crystal; symmetry; case; functional; calculated direct gap E_g,dir [eV]
KRbSe; P4_2/mmc; -; B3LYP; 3.160
Cu2AuPSe4; I-42m; fixed AgCu2PSe4 cell; HLE17; 0.288